Cu3TaAs2I2 (Cc)
functional: PET-OMat-S (machine-learned potential)
G_Hill: 16.14 GPa
Hill-averaged Young's modulus: 39.64 GPa
maximum phonon frequency at Γ (simulation cell): 270.1 1/cm
ΔE relative to the Cmm2 configuration: 3.965 meV/atom
Poisson's ratio (Voigt–Reuss–Hill average): 0.228
polycrystalline longitudinal elastic wave velocity vl: 2.689 km s⁻¹

Ga2Al4PAs5 (P3m1)
functional: GFN1-xTB (tight binding)
G_Hill: 30.62 GPa
Hill-averaged Young's modulus: 79.30 GPa
C11: 110.0 GPa
C12: 48.85 GPa
C13: 33.13 GPa
C33: 129.4 GPa

AgInBi2 (Immm)
functional: PET-OMAD-S (machine-learned potential)
G_Hill: 11.92 GPa
Hill-averaged Young's modulus: 33.38 GPa
Poisson's ratio (Voigt–Reuss–Hill average): 0.401
polycrystalline longitudinal elastic wave velocity vl: 2.696 km s⁻¹
transverse sound velocity vt of the polycrystalline aggregate: 1.097 km s⁻¹
Debye temperature ΘD from the average sound velocity: 123.5 K

ordered Ge0.125Si0.875 (Pmm2)
functional: GFN1-xTB (tight binding)
G_Hill: 44.93 GPa
Hill-averaged Young's modulus: 114.1 GPa
Poisson's ratio (Voigt–Reuss–Hill average): 0.270
hardness (Vickers, empirical estimate): 6.785 GPa
polycrystalline longitudinal elastic wave velocity vl: 7.536 km s⁻¹